Calculations on hexagonal Ti$_{6}$CuAlGa [P$\bar{6}$] with r²SCAN+SOC yield an energy of formation of -0.26 eV/atom.
Calculations on an I-for-S substitution (next to 2 Mo and 1 Ta) in a sheet of TaMoS$_{2}$Se$_{2}$ (1 out of 12) with r²SCAN yield a density of states within about 0.4 eV of the Fermi level of 0.391 states/eV per atom.
With SCAN+rVV10, we obtain for a Na-for-Ca substitution in tetragonal BaCaIr$_{2}$N$_{2}$ [P$\bar{4}$m2] (1 out of 4) (remark: doubtful: it includes the strain energy of another functional's geometry) a substitution energy of 2.59 eV.
Calculations on a neutral Cr monovacancy (13-fold site) in tetragonal Cr$_{5}$Ir [P4/mmm] (24-atom simulation cell) with GGA-PBEsol yield a density of states within about 0.4 eV of the Fermi level of 1.001 states/eV per atom, a spin polarisation near the Fermi level of 5.66 % and a largest spin moment on one atom of 0.621 μB.
Calculations on a thin (10$\bar{1}$0)-oriented layer of La$_{6}$In$_{2}$Sb (thickness t ≈ 8 Å (ordered-cell indices), Al substitution at the outermost In sites) with GGA-PBEsol yield a density of states within about 0.2 eV of the Fermi level of 1.623 states/eV per atom.
With PBEsol+DMFT, we obtain for a Mn substitutional (12-fold site) in A15 wolfram (1 out of 32) a largest lasting moment of a d shell in the paramagnet of 0.879 μB and a largest instantaneous moment of a d shell of 2.217 μB.
With r²SCAN+SOC, we obtain for the (110) facet of tetragonal MgTiTa [P4/nmm] (film thickness 6.9 Å) a computed band gap of 0.00 eV.
Calculations on a vanadium-for-Ge substitution in tetragonal ZrGeO$_{4}$ (zirconium orthogermanate) [I4$_{1}$/a] (1 out of 8) with r²SCAN yield a lattice constant a of 4.880 Å, a lattice constant c of 10.58 Å, a mean distance from the doped site to its 4 nearest neighbours of 1.808 Å and a change in volume per atom of 0.206 %.
Calculations on monoclinic Y$_{2}$GaSnGe [Cm] with GGA-PBEsol yield a volume of 22.8 Å³/atom.
Calculations on a Pt-for-Ni substitution in cubic Ni$_{2}$As [Fm$\bar{3}$m] (1 out of 16) with mBEEF yield a density of states within about 0.4 eV of the Fermi level of 0.789 states/eV per atom.
Calculations on neutral Si on the Au site in orthorhombic LaYAuSi$_{3}$ [Fmmm] (24-atom simulation cell) with r²SCAN+SOC yield a density of states within about 0.4 eV of the Fermi level of 0.334 states/eV per atom.
Calculations on a sheet of CrGaSe3 [Cmc21] (1 layer) with LDA (remark: doubtful: it includes the strain energy of another functional's geometry) yield an energy of formation of -0.47 eV/atom.
Calculations on the (010) facet of orthorhombic CdHg$_{2}$S$_{2}$Se [Cmc2$_{1}$] (film thickness 10.9 Å) with r²SCAN yield an ionization energy of 5.83 eV.
With GGA-PBEsol, we obtain for a neutral Pb monovacancy in trigonal Pb$_{2}$CdSe$_{2}$Te [P$\bar{3}$m1] (vs. pure elements, 24 atoms/cell) a defect formation energy of 1.89 eV.
Calculations on a C-for-Ge substitution in tetragonal GeSi$_{4}$ [I$\bar{4}$m2] (1 out of 10) with r²SCAN yield a lattice constant a of 3.843 Å, a lattice constant c of 27.16 Å, a mean distance from the doped site to its 4 nearest neighbours of 2.002 Å and a change in volume per atom of -2.710 %.
Calculations on a neutral Ge interstitial in ScRu2Ge2 [I4/mmm] (25-atom cell) with r²SCAN yield a density of states within about 0.4 eV of the Fermi level of 0.449 states/eV per atom.
With HSE, we obtain for monoclinic Al$_{8}$As$_{3}$PSb$_{4}$ [C2] (remark: doubtful) a mean electron mass of 0.33 m_e.
With LDA, we obtain for the (100) facet of tetragonal SrCuNiP$_{2}$ [I$\bar{4}$m2] (film thickness 6.0 Å) (remark: doubtful) a density of states within about 0.2 eV of the Fermi level of 0.502 states/eV per atom.
Calculations on the (010) facet of orthorhombic SrCuCo2F8 [Cmmm, orthorhombic] (10.8 Å film) with r²SCAN+rVV10 yield a surface energy of 0.51 J/m2.
With HSE, we obtain for tetragonal Mg$_{2}$La$_{2}$Bi$_{2}$O [I4/mmm] a computed band gap of 0.00 eV.
With r²SCAN+rVV10, we obtain for a neutral Ni monovacancy in orthorhombic Sc$_{2}$NiAl [Pmm2] (32-atom simulation cell) a density of states within about 0.4 eV of the Fermi level of 0.594 states/eV per atom.
With GGA-PBEsol, we obtain for a neutral Cr monovacancy in orthorhombic MgCrGaS$_{4}$ [Imma] (vs. pure elements, 28 atoms/cell) a defect formation energy of 4.86 eV.
With HSE, we obtain for orthorhombic Fe$_{3}$InSnPb [Amm2] a density of states within about 0.4 eV of the Fermi level of 0.363 states/eV per atom, a spin polarisation near the Fermi level of -18.40 %, a largest spin moment on one atom of 3.045 μB and an energy of mixing from Fe3InSn2 and Fe3InPb2 in the P6/mmm structure of 5.457 meV/atom.
Calculations on a neutral Zn interstitial in La6PtZn5 [C2/m] (36-atom cell, from the pure elements) with r²SCAN yield a defect formation energy of 0.49 eV.
With GGA-PBEsol, we obtain for a thin (001)-oriented layer of Fe$_{4}$Zn$_{3}$ (~10 Å thick ({100} of the parent cubic lattice), outermost Zn replaced by Hg) a work function of 4.45 eV.
Calculations on RaI2Br2 [P1] with r²SCANh yield a computed band gap of 2.57 eV.
With r²SCAN, we obtain for the (100) facet of tetragonal NaBTiO$_{4}$ [I$\bar{4}$] (film thickness 7.4 Å) an electron affinity of 4.06 eV.
With mBEEF, we obtain for the (10$\bar{1}$0) facet of rhombohedral Mg$_{3}$TiRh$_{4}$ [R$\bar{3}$m] (film thickness 6.3 Å) a work function of 4.15 eV.
With HSE, we obtain for the (100) facet of tetragonal YZn$_{2}$Ga$_{2}$ [I4/mmm] (film thickness 6.1 Å) a work function of 4.29 eV.
Calculations on a neutral Zn self-interstitial in tetragonal BaZn$_{3}$Ga [I4mm] (vs. pure elements, 25 atoms/cell) with GGA-PBEsol yield a defect formation energy of 0.95 eV.
With HSE, we obtain for monoclinic CaMnIrO$_{4}$ [P2/m] a largest spin moment on one atom of 3.513 μB.
With r²SCAN, we obtain for the (010) surface of Ti3Pt2PdZn2Al [Amm2] (19.3 Å film) a work function of 4.49 eV.